Computed values

Calculations on Pt$_6$InSi (P4/mmm) with HISS+SOC yield a volume of 15.0 Å³ per atom.
With LDA, we obtain for TaHfW$_3$ (I4mm) a volume of 16.5 Å³ per atom.
Calculations on Ca$_2$LaTaO$_6$ (R$\bar{3}$) with GGA-PBEsol yield a volume of 14.2 Å³ per atom.
Calculations on FrCsKLaI$_6$ (F$\bar{4}$3m) with HSE yield a volume of 55.4 Å³ per atom.